DFT results

Ca₆N₂Se₃ (space group R-3c) | r²SCAN | average Ca Bader charge: 1.44 e | average N Bader charge: -1.98 e | average Se Bader charge: -1.55 e
Rb₃Al₂(PO₄)₃ (space group Cmc2₁) | r²SCAN | average Rb Bader charge: 0.90 e | average Al Bader charge: 2.59 e | average P Bader charge: 3.88 e | average O Bader charge: -1.63 e
NaLiInF₅ (space group C2/c) | r²SCAN | average Na Bader charge: 0.92 e | average Li Bader charge: 0.91 e | average In Bader charge: 2.20 e | average F Bader charge: -0.81 e
RbCoBr₂F (space group P2₁/m) | r²SCAN+U+rVV10 | average Rb Bader charge: 0.88 e | average Co Bader charge: 1.24 e | average Br Bader charge: -0.65 e | average F Bader charge: -0.81 e
TlPrIn2I6 (space group R3) | r²SCAN+rVV10 | average Tl Bader charge: 0.62 e | average Pr Bader charge: 1.90 e | average In Bader charge: 0.66 e | average I Bader charge: -0.64 e
Y5Te2 (space group C2/c) | r²SCAN+rVV10 | average Y Bader charge: 0.75 e | average Te Bader charge: -1.87 e
Sr2NiPt3Sn4 (space group P-4m2) | r²SCAN | average Sr Bader charge: 1.44 e | average Ni Bader charge: -0.36 e | average Pt Bader charge: -1.37 e | average Sn Bader charge: 0.40 e
Sc3GeC (space group Pm-3m) | r²SCAN | average Sc Bader charge: 1.54 e | average Ge Bader charge: -2.23 e | average C Bader charge: -2.37 e